Within r²SCAN molecular dynamics, the recoil ejection of O from the surface of initially bare Al(111), then modified (added O: 7.3 per nm²) (kick along the outward normal to the O atom, which has 3 O-Al bonds to the surface and is outermost, 0.83 nm² cell at 0 K) (remark: this method missed its lab check on differences between elements' cohesive energies; from the kinematics of one elastic head-on hit from behind, so not a sputtering threshold) is found to have a minimum incident He ion energy to reach the recoil threshold of 16.2 eV, a minimum incident Ne ion energy to reach the recoil threshold of 10.5 eV, a minimum incident Ar ion energy to reach the recoil threshold of 12.7 eV, a minimum incident Kr ion energy to reach the recoil threshold of 19.2 eV, a minimum incident Xe ion energy to reach the recoil threshold of 26.7 eV and a knock-on threshold (incident electron energy) of 70.6 keV.

The recoil ejection of O from the surface of hydroxylated anatase TiO2(001), with 4.7 terminal OH per nm² (O bonded to 2 Ti atoms of the slab and 1.62 Å lower than the highest atom, initial velocity along the outward normal, 1.28 nm² supercell, T = 0 K) was studied in r²SCAN molecular dynamics (remark: not checked against measurements; from the kinematics of one elastic head-on hit from behind, so not a sputtering threshold), where its minimum incident He ion energy to reach the recoil threshold equals 15.8 eV, its minimum incident Ne ion energy to reach the recoil threshold equals 10.2 eV, its minimum incident Ar ion energy to reach the recoil threshold equals 12.4 eV, its minimum incident Kr ion energy to reach the recoil threshold equals 18.8 eV, its minimum incident Xe ion energy to reach the recoil threshold equals 26.1 eV and its knock-on threshold (incident electron energy) equals 69.1 keV.